Ti2ZrHf2S10 in P3m1, Fe_{Ti} center (site 1 of 2), 1-in-6 replacement
functional: r2SCAN+rVV10
lattice constant a: 3.567 Å
unit-cell edge length c: 28.80 Å
⟨dNN⟩ (dopant site, 6-fold coordination): 2.438 Å
ΔV/V (per-atom volumes): -0.531 %

(11-20)-oriented CuCs5Sb2 surface in R-3m, 9.5 Å thick
functional: hybrid DFT (HSE06)
calculated energy gap: 0.50 eV

Nb3Au in P4/mmm, (110) surface, 11.9 Å film
functional: WC
mean density of states in a window of roughly ±0.2 eV centred on EF: 0.952 states/eV per atom

W3V2C2N3 in P3m1, S_{N} center (next to 6 W), 1-in-12 replacement
functional: HSE12s
mean density of states in a window of roughly ±0.4 eV centred on EF: 0.212 states/eV per atom

HfZrH4S4 in C2/m
functional: BEEF-vdW
formation energy from the elements: -0.98 eV per atom

(101)-oriented Al2Sr3O6 surface in I4/mmm, 11.0 Å thick
functional: DFT-PBEsol
electron affinity: 2.18 eV

(100)-oriented NiRb3O2 surface in P4_2/mnm, 6.2 Å thick
functional: PBEsol+DMFT
calculated energy gap: 1.68 eV

Ag3CrS4 in I-42m
functional: hybrid DFT (HSE06)
mean density of states in a window of roughly ±0.4 eV centred on EF: 0.335 states/eV per atom
spin polarization near the Fermi level: 73.82 %
largest local magnetic moment (spin contribution): 1.975 μB

Sr2TeI2 in P-3m1, Se_{Te} center, 1-in-7 replacement
functional: HSE06+D3(BJ)
remark: doubtful: it includes the strain energy of another functional's geometry
energy of substitution: -0.62 eV

Ta2N in P-31m, Ba substituting for Ta, 1 in 18
functional: rev-vdW-DF2
remark: doubtful: it includes the strain energy of another functional's geometry
energy of substitution: 6.23 eV

(110)-oriented Mn2WSi surface in Fm-3m, 6.1 Å thick
functional: DFT (r2SCAN)
net magnetic moment μ: 0.68 μB per atom

Pt2Ni2Cu2Al9 in P-3m1, neutral Al vacancy (next to 6 Al, 4 Cu and 1 Pt), 45-atom cell
functional: hybrid DFT (HSE06)
mean density of states in a window of roughly ±0.4 eV centred on EF: 0.195 states/eV per atom